Crystal; Case; Method; Remark; Result
the aqueous cleavage of the Ge-N bond of Ge(OH)3-NHGe(OH)3 (a cluster model of the oxidised surface of a nitride of Ge) by H3PO4; 3 further explicit waters, etchant at 1 mol/L, associative path; r²SCAN-D4/SMD//B3LYP-D4; "this method missed its lab check; the change with temperature is unreliable"; "log10 of the reaction rate per bond in 1/s from the Eyring equation at 80 °C with 1 M etchant 9.9; log10 of the reaction rate per bond in 1/s from the Eyring equation at 160 °C with 1 M etchant 8.8"
zinc-blende GaSb; Ru dopant on a Ga site, under the most favourable growth conditions for the dopant, Δμ_Ru = -0.71 eV and Δμ_Ga = -0.33 eV relative to the elemental phases; r²SCAN+rVV10 with HSE06 band edges; "an unsure finite-size correction; not checked against measurements"; "charge-state +1 formation energy (EF at the VB maximum) 2.17 eV; charge-state 0 formation energy (EF at the VB maximum) 2.44 eV; defect formation energy E^f for a mid-gap Fermi level 2.44 eV"
SiF₃ adsorbed on the (110) facet of Mo₃Si with Si as the terminating layer; -; optB88-vdW//rev-vdW-DF2; the same calculation in rev-vdW-DF2 missed its lab check; formation energy referenced to gas-phase HF, SiH₄ and H₂ -4.80 eV
SiMe3Cl adsorbed on amorphous Al2O3 with 7.2 F per nm²; molecular adsorption, coverage 0.90 nm⁻²; r²SCAN+rVV10; "one small patch, and a learned potential made the glass; the surface is metastable, as it has a lower form"; "net charge of the adsorbed species by Bader partitioning 0.05 e; E_vac(after adsorption) − E_vac(before adsorption) -1.15 eV"